Computed values

Within hybrid DFT (HSE06), neutral antisite Ga on the Te sublattice in a sheet of gallium telluride (GaTe) (36-site supercell) is found to have a calculated widest gap in the density of states around E_F of 0.963 eV, a calculated energy gap between occupied and unoccupied states of 0.161 eV and a maximum local spin moment of 0.157 Bohr magnetons.
Si6SnGe5 [P31m] was studied in DFT (r2SCAN), where its volumetric mass density equals 4.051 g/cm^3, its average distance from each atom to its closest neighbor equals 2.400 Å, its a equals 6.860 Å, its c lattice constant equals 6.541 Å, its average distance between Ge and its 4 nearest neighbours equals 2.431 Å and its average distance between Sn and its 4 nearest neighbours equals 2.583 Å.
Within DFT (PBE), a neutral H interstitial in BaAgBi [P63/mmc] (24-atom cell) (remark: doubtful) is found to have a total spin magnetic moment of the cell of 0.090 Bohr magnetons and a maximum local spin moment of 0.018 Bohr magnetons.
Mn3Cu2AuSn2 [Pm] was studied in MACE-MPA-0 (machine-learned potential), where its incompressibility equals 79 GPa.
Within SCAN, Ni₄PtFe₅ [Pmmm, no. 47] is found to have an electronic DOS in a window of about ±0.4 eV centered on the Fermi energy of 0.621 states/eV per atom, a spin polarisation near the Fermi level of -53.14 % and a maximum local spin moment of 3.051 Bohr magnetons.
A nanosheet of ZrHf₄S₁₀ [C2/m, no. 12] (1L) was studied in PBE+D3(BJ), where its ionization potential equals 6.34 eV.
The (100) facet of Ga₃PtY [I-4m2, no. 119] (t_film = 4.1 Å) was studied in DFT (PBEsol), where its surface energy σ equals 1.27 J/m2.
Within rSCAN, the (010) facet of W₂GeSi₃ [Amm2, no. 38] (t_film = 9.2 Å) (remark: doubtful: it includes the strain energy of another functional's geometry) is found to have a surface energy σ of 2.19 J/m2.
A thin film exposing the (111) face of niobium-tin (Nb₃Sn) (thickness of about 7 Å, with substitution of the outermost Sn by Ga) was studied in DFT (PBEsol), where its vacuum work function equals 4.81 eV.
The (001) facet of α-lead fluoride (t_film = 15.7 Å) was studied in AM05, where its surface energy σ equals 0.24 J/m2.
Within PBE+D3(BJ), a nanosheet of VMoS₄ [Pmma, no. 51] (2-layer slab) is found to have an energy of cleavage of 0.61 J/m2.
A neutral Ru vacancy in ThCr2Si2-type BaRu2As2 [I4/mmm] (25-atom cell) was studied in DFT (r2SCAN), where its electronic DOS in a window of about ±0.4 eV centered on the Fermi energy equals 0.441 states/eV per atom.